Calculated properties

crystal	symmetry	functional	remark	result
AlBNSb	P-6m2	r2SCAN+SOC	doubtful: the gap is so narrow that the bands may be crossed or inverted	theoretical smallest direct gap 0.409 eV
Ba2CrVS6	P-3m1	WC	-	density of states within about 0.2 eV of the Fermi level 0.369 states/eV per atom; spin polarisation near the Fermi level 52.86 %; largest spin moment on one atom 2.277 μB